DFT results

Calculations on orthorhombic MnNiGe [Pnma] with r²SCAN yield an energy given off on taking up N2 of 1.50 eV per molecule and a mass that the first step takes up as N2 of 5.0 %. With r²SCAN, we obtain for half-Heusler MgCuSb an energy given off on taking up N2 of 1.57 eV per molecule and a mass that the first step takes up as N2 of 4.5 %.